β-Si3N4 (space group P63/m), interstitial Ta, charge +1, spin 1, about S6 symmetry, nucleus: Ta with 6 N at 2.40 to 2.41 Å, part of the defect and with the most spin by r2SCAN on HSE06 geometries (remark: transition-metal guests' couplings missed their lab check; the orbital term is left out, and may be large; the isotropic part lacks core polarization; in a test radical the isotropic part was over 25% off the all-electron value) -> A_dip(¹⁸¹Ta) (A∥ = A_iso + 2A_dip) -7.27 MHz
diamond cubic Si, tantalum in an interstitial position (Ta_i), charge +2, spin 3/2, about Td symmetry, nucleus: Ta with 10 Si at 2.49 to 2.79 Å, part of the defect and with the most spin by r2SCAN on HSE06 geometries (remark: transition-metal guests' couplings missed their lab check; sensitive to the k-mesh; the orbital term is left out, and may be large; the isotropic part lacks core polarization; in a test radical the isotropic part was over 25% off the all-electron value) -> A_dip(¹⁸¹Ta) (A∥ = A_iso + 2A_dip) 0.00 MHz
monoclinic HfO2 (space group P21/c), tantalum in an interstitial position (Ta_i), charge -2, spin 1/2, about C1 symmetry, nucleus: Ta with 5 O at 2.12 to 2.22 Å and 3 Hf at 2.56 to 2.84 Å, part of the defect and with the most spin by PBEsol on HSE06 geometries (remark: transition-metal guests' couplings missed their lab check; this charge is never the stable one; the orbital term is left out, and may be large; the isotropic part lacks core polarization) -> A_dip(¹⁸¹Ta) (A∥ = A_iso + 2A_dip) 41.4 MHz